Computed values

When pyrochlore yttrium dititanate is calculated with DFT (r2SCAN), the E$_f$ is -3.65 eV per atom. When Y2Ti2O7 (Fd-3m) is measured, the formation enthalpy is -3874 kJ/mol (298 K).

When orthorhombic Ba$_3$Pb$_5$S$_8$ [#25] is calculated with r2SCAN+rVV10, the density is 6.15 g/cm^3, the energy above the lowest-energy combination of other phases is 9 meV atom⁻¹ and the E$_{coh}$ is 4.25 eV per atom.